Simulation summary

formula; symmetry; method; result
Bi2PdAuO6; P21/c; r²SCAN; "Bi 6s orbital occupancy per atom 1.8; barycentre of the filled part of the Bi 6s band referenced to the valence band edge Ev -9.20 eV; Bi 6p orbital occupancy per atom 1.3; barycentre of the filled part of the Bi 6p band referenced to the valence band edge Ev -4.36 eV; Pd 4d orbital occupancy per atom 8.2; barycentre of the filled part of the Pd 4d band referenced to the valence band edge Ev -3.42 eV"
strontium gallium tantalate; I4/m; r²SCAN; "Ga 4s orbital occupancy per atom 0.5; barycentre of the filled part of the Ga 4s band referenced to the valence band edge Ev -6.21 eV; Ga 4p orbital occupancy per atom 0.7; barycentre of the filled part of the Ga 4p band referenced to the valence band edge Ev -3.95 eV; Ta 5d orbital occupancy per atom 2.4; barycentre of the filled part of the Ta 5d band referenced to the valence band edge Ev -3.57 eV"
Mg2In4Ga; P1; r²SCAN; "In 5s orbital occupancy per atom 1.3; occupied In 5s band center relative to the Fermi level -4.96 eV; In 5p orbital occupancy per atom 2.2; occupied In 5p band center relative to the Fermi level -3.43 eV; Ga 4s orbital occupancy per atom 1.4; occupied Ga 4s band center relative to the Fermi level -5.15 eV"
Li2CoSi2O6; Fdd2; r²SCAN+U; "Co 3d orbital occupancy per atom 7.2; barycentre of the filled part of the Co 3d band referenced to the valence band edge Ev -2.36 eV; Si 3p orbital occupancy per atom 0.9; barycentre of the filled part of the Si 3p band referenced to the valence band edge Ev -5.30 eV; O 2p orbital occupancy per atom 5.2; barycentre of the filled part of the O 2p band referenced to the valence band edge Ev -3.61 eV"